Q: What does MACE-MPA-0 (machine-learned potential) give for ordered Pd4Sn0.5Ge0.5 (space group C2/m)?
A: The bulk modulus is 135 GPa.

Task: estimate the PBEsol result for Rb2NaInI4 (space group P2/m).
Answer: bulk modulus 14 GPa

Task: estimate the PBEsol result for ordered Hg0.25Zn0.75S0.5Se0.5 (space group Amm2).
Answer: bulk modulus 66 GPa

Q: What does MACE-MPA-0 (machine-learned potential) give for RbK2P (space group Fm-3m)?
A: The bulk modulus is 25 GPa.